Computed values

With RPBE, we obtain for diffusion of the pair of substitutional Ag and a vacancy on Ru sites along the Σ3 (112)[1-10] symmetric tilt grain boundary in CsCl-type RuAl (remark: not checked against measurements) a diffusion barrier along [11̄0] of 2.36 eV.
With G0W0@ωB97X-D3(BJ)//ωB97X-D3(BJ), we obtain for gaseous InCl3(NH3) (name: amminetrichloroindium) (remark: not checked against measurements) a vertical ionization energy from occupied level 2 (counted from the HOMO, degenerate levels as one) of 11.4 eV, a vertical ionization energy from occupied level 3 (counted from the HOMO, degenerate levels as one) of 11.6 eV, a vertical ionization energy from occupied level 4 (counted from the HOMO, degenerate levels as one) of 12.5 eV, a vertical ionization energy from occupied level 5 (counted from the HOMO, degenerate levels as one) of 13.4 eV, a vertical ionization energy from occupied level 6 (counted from the HOMO, degenerate levels as one) of 15.8 eV and a vertical ionization energy from occupied level 7 (counted from the HOMO, degenerate levels as one) of 19.2 eV.
With ωB97X-D3(BJ), we obtain for gaseous Sn(hmds)(OH)⁺ (doublet, cation of: (bis(trimethylsilyl)amido)(hydroxo)tin) a zero-point energy of 6.599 eV.
Calculations on a Ru atom (in O4Ru; bonded to 4 O, and to N of the surface) of reacted RuO4 (split into O3Ru (on Ga and N) and O (on Ga)) on bare GaN(10-10) (coverage 1.01 per nm²) with r2SCAN ΔSCF on r2SCAN+rVV10 geometries (remark: its lab check passed, but had no case like this; its calibration, in a metal, may not carry over; other products may be lower; less sure, as electrons probably drifted into a level that the hole pulls down; functionals disagree widely; less sure for a transition metal in a compound) yield an EB(Ru 3d5/2) (adsorbate-free surface E_vac = 0, calibrated to one experimental line) of 289.09 eV.
With rev-vdW-DF2, we obtain for cyclo-CCCH₂CHCCHCHCH_ads at the Rh(100) surface a nearest surface Rh distance from adsorbate C of 2.00 Å and a longest C–C bond in the adsorbed species of 1.53 Å.
Calculations on the reactant complex of the gas-phase protolysis Ti(N(CH3)2)4 + CH3CH(CH3)OH → Ti(CH3CH(CH3)O)(N(CH3)2)3 + HN(CH3)2 (singlet) with ωB97X-D3(BJ) yield a distance between the Ti and N atoms whose bond is broken in the reaction of 1.92 Å, a MBO(Ti–N) for the bond broken during the reaction of 0.83, a distance between the H and O atoms whose bond is broken in the reaction of 0.98 Å, a MBO(H–O) for the bond broken during the reaction of 0.92, a Ti–O separation for the bond created by the reaction of 3.88 Å and a MBO of the Ti–O bond that forms in the reaction of 0.00.
Calculations on the complex of an interstitial N atom and a substitutional S_Ru defect in ruthenium (P6₃/mmc) (96-site supercell, 4.33 Å apart, sharing 1 host neighbour, N beside 5 Ru) with r²SCAN yield an off-center displacement of S of 0.52 Å.
Calculations on NH₃-promoted Si–O hydrolysis in water of Si(OSiH₃)(CH₃)₂-OSiH₃ (a cluster model of low-k organosilicate glass) (3 further explicit waters, etchant at 1 mol/L, associative path) with ωB97M-V/C-PCM//B3LYP-D4 (remark: this method missed its lab check) yield a maximum Gibbs energy rise from the reactants or any minimum to a later transition state at 25 °C of 92.4 kJ/mol and a log10 of the reaction rate per bond in 1/s from the Eyring equation at 25 °C with 1 M etchant of -3.4.
With PBEsol ΔSCF on r2SCAN+rVV10 geometries, we obtain for a Si atom (in a molecule with no bond to the surface; bonded to N and 3 C; one of 2 alike) of intact adsorbed SiMe3(NHSiMe3) on amorphous HfO₂ with 6.7 OH groups/nm² (coverage 0.84 per nm²) (remark: not checked against measurements; one small patch, and a learned potential made the glass) a ΔEB(Si 2p3/2) vs. gas-phase SiMe3(NHSiMe3) Si bonded to N and 3 C of -0.49 eV.
With r2SCAN on r2SCAN+rVV10 geometries, we obtain for La in place of Hf at the 180° domain wall on (010) in polar orthorhombic (Pca21) HfO2 (with the tetragonal pattern kept and the polar layers in register, at -2% biaxial strain across the polar axis, charge -1, defect at (0, 0, 0) of the non-polar parent's cell, one defect per 52 Å² of wall) (remark: not checked against measurements; the wall slides freely from some places; uncorrected for its images' field, which can attract the wall) an E_bind (defect–wall, positive when attractive) of 0.346 eV.
Calculations on a Br atom (no bond to the surface; accepting 2 H bonds from N, accepting 2 H bonds from O) of reacted HBr (split into Br (with no bond to the surface) and H (on O)) on OH/H-terminated AlN(101̄0) (one OH on each top-layer Al, one H on each top-layer N) (coverage 1.08 per nm²) with HSE06 ΔSCF on r2SCAN+rVV10 geometries (remark: its lab check passed, but had no case like this; the surface is metastable, as it has a lower form; other products may be lower) yield an EB(Br 3d5/2) (adsorbate-free surface E_vac = 0, calibrated to one experimental line) of 72.88 eV.
Calculations on an O atom (bonded to C and Ti) of intact adsorbed Ti(OMe)4 on pristine (010) facet of Pnma NiSi (smallest lattice constant b) (coverage 0.89 per nm²) with r2SCAN ΔSCF on r2SCAN+rVV10 geometries (remark: its lab check passed, but had no case like this; the thin slab distorts; the surface is metastable, as it has a lower form; partly dissociated, with a bond stretched by over 18%) yield an O 1s BE (vs. EF, one-point calibration to experiment) of 531.88 eV.
Calculations on an O atom (bonded to 3 Ga; 3.70 Å from the defect) at interstitial H (charge -1; as H on metal; nearest metals Ga at 1.7 Å, Zn at 1.9 Å, Ga at 2.5 Å, Ga at 2.6 Å and Ga at 3.2 Å) in amorphous In-Ga-Zn oxide (In:Ga:Zn = 1:4:1) with HSE06 on r2SCAN geometries (remark: such values missed their lab check; a learned potential made the glass; usually not the lowest form at this charge) yield a C_Q (e²qQ/h) of ¹⁷O of 5.38 MHz.
Calculations on the surface reaction Mo(NH)I(ads) → MoI(ads) + NH(ads) on Mo/N-terminated β-Mo₂N(001) with harmonic transition-state theory on RPBE//rev-vdW-DF2 (remark: a lower path, on which other bonds change too, may exist) yield a 300 °C reverse rate constant per site at unit coverages, log10(k/s⁻¹) of 5.8.
Calculations on the C-Mg pair (CO–MgAl) in α-aluminum oxide (charge 0, spin 1/2, about C1 symmetry) with DD-PBE0 on HSE06 geometries yield a spin population summed over all Al atoms of 0.07 electrons, a spin population summed over all C atoms of 0.71 electrons, a spin population summed over all Mg atoms of 0.03 electrons and a spin population summed over all O atoms of 0.19 electrons.
Calculations on Be interstitial in a-W₃₉Si₂₃N₃₈ (relaxed from the largest voids, mean over sites) with r²SCAN (remark: this method missed its lab check; a learned potential made the glass; the glass settled further at some sites; single hops understate the barrier to diffusion) yield a lowest barrier for a single hop of 1.04 eV and a transition-state solution energy for the easiest hop, relative to bulk beryllium of 0.27 eV.